DFT results

Task: estimate the r2SCAN result for Mg$_2$BiS (space group R$\bar{3}$m).
Answer: Fermi-level density of states g(E$_F$) in the presence of SOC 0.23 per eV per atom